First-principles data

We ran HSE06@PBE on the (100) matlockite-type BaHCl surface (6.5 Å film) and found that its ionisation energy is 5.17 eV.